Simulation summary

| Crystal | Space group | Theory | Result |
|---|---|---|---|
| TlCdSF | R-3m | r2SCAN+rVV10 | closest Tl–F contact distance 2.44 Å; closest Cd–S contact distance 2.51 Å |
| Bi2 Cs1 S4 | P1̄, triclinic | r2SCAN+rVV10 | nearest-neighbour spacing d(S–S) 2.09 Å; closest Bi–S contact distance 2.57 Å; closest Cs–S contact distance 3.44 Å |
| Au6 Ga1 Si1 Sr2 | R3̄m, rhombohedral | r²SCAN | closest Au–Si contact distance 2.42 Å; closest Au–Ga contact distance 2.54 Å; closest Sr–Au contact distance 3.46 Å |
| Cu3 Fe1 Na4 O8 | R3̄m, rhombohedral | r2SCAN+U | closest Cu–O contact distance 2.02 Å; closest Fe–O contact distance 2.04 Å; closest Na–O contact distance 2.32 Å |
| Ge3 Pd5 | C2/c, monoclinic | r²SCAN | closest Pd–Ge contact distance 2.49 Å |
| Fe2 Ir4 Rh3 | C2/m, monoclinic | r²SCAN | closest Fe–Rh contact distance 2.58 Å; closest Fe–Ir contact distance 2.64 Å; nearest-neighbour spacing d(Ir–Ir) 2.65 Å |
| Ag2 F8 Ge1 Pb1 | P2/m, monoclinic | r²SCAN | closest Ge–F contact distance 1.79 Å; closest Ag–F contact distance 2.36 Å; closest Pb–F contact distance 2.48 Å |
| Na4 O8 Pd3 | R3̄m, rhombohedral | r²SCAN | closest Pd–O contact distance 2.02 Å; closest Na–O contact distance 2.22 Å |
| C₁₂H₁₂NaO₁₂Tb | C222₁, orthorhombic | r2SCAN+rVV10 | closest H–O contact distance 0.97 Å; closest H–C contact distance 1.08 Å; closest C–O contact distance 1.25 Å; nearest-neighbour spacing d(C–C) 1.38 Å; closest Tb–O contact distance 2.29 Å; closest Na–O contact distance 2.31 Å |
| Mg1 Rh1 Zr2 | P4mm, tetragonal | r²SCAN | closest Zr–Rh contact distance 2.75 Å; closest Mg–Rh contact distance 2.79 Å; nearest-neighbour spacing d(Zr–Zr) 3.12 Å |
| Mn1 Ni4 Zn1 | C2/m, monoclinic | r²SCAN | nearest-neighbour spacing d(Ni–Ni) 2.49 Å; closest Ni–Zn contact distance 2.49 Å; closest Mn–Ni contact distance 2.51 Å |
| Mo2 Na1 Np1 O8 | I4̄, tetragonal | r2SCAN+U | closest Mo–O contact distance 1.78 Å; closest Np–O contact distance 2.45 Å; closest Na–O contact distance 2.50 Å |
| RbLaGeSe4 | P21 | r2SCAN+rVV10 | closest Ge–Se contact distance 2.33 Å; closest La–Se contact distance 3.05 Å; closest Rb–Se contact distance 3.44 Å |
| ScNbCo2Bi2 | Pmn21 | r²SCAN | closest Nb–Co contact distance 2.41 Å; closest Co–Bi contact distance 2.58 Å; closest Sc–Co contact distance 2.67 Å |
| Ac1 Np1 Rb2 Se4 | P2/m, monoclinic | r2SCAN+rVV10 | closest Np–Se contact distance 2.98 Å; closest Ac–Se contact distance 3.10 Å; closest Rb–Se contact distance 3.42 Å |
| Cd7(HPO4)2(PO4)2(SeO3)2 | P21/c | r²SCAN | closest H–O contact distance 1.00 Å; closest P–O contact distance 1.52 Å; closest Se–O contact distance 1.69 Å; closest Cd–O contact distance 2.17 Å |
| F10 Rb1 Y3 | P6₃mc, hexagonal | r²SCAN | closest Y–F contact distance 2.20 Å; closest Rb–F contact distance 2.80 Å |
| Sr1 Y2 Zn6 | P6/mmm, hexagonal | r²SCAN | nearest-neighbour spacing d(Zn–Zn) 2.50 Å; closest Y–Zn contact distance 3.15 Å; closest Sr–Zn contact distance 3.21 Å |
| Fe1 Mo1 Nb2 | P4/mmm, tetragonal | r²SCAN | closest Nb–Fe contact distance 2.72 Å; closest Nb–Mo contact distance 2.75 Å |
| Co2 Ga2 Ir1 Mn2 Ni1 | P4̄m2, tetragonal | r²SCAN | closest Co–Ga contact distance 2.49 Å; closest Ni–Ga contact distance 2.49 Å; closest Mn–Co contact distance 2.50 Å; closest Mn–Ir contact distance 2.55 Å |
| Zr3Ti2TaN6 | C2/m | r²SCAN | closest Ti–N contact distance 2.16 Å; closest Ta–N contact distance 2.18 Å; closest Zr–N contact distance 2.25 Å |
| La8 Ni1 Sn2 | C2/m, monoclinic | r²SCAN | closest La–Ni contact distance 2.64 Å; nearest-neighbour spacing d(La–La) 3.00 Å; closest La–Sn contact distance 3.38 Å |
| C1 In1 Mn2 | P6₃/mmc, hexagonal | r²SCAN | closest Mn–C contact distance 2.00 Å; closest Mn–In contact distance 2.87 Å |
| Mg12In5Bi2 | C2/m | r²SCAN | closest Mg–In contact distance 2.97 Å; closest Mg–Bi contact distance 3.03 Å |